[r2SCAN-L] Mo₄GaGeC₂ (space group P6̄m2, hexagonal): energy of formation = -0.11 eV/atom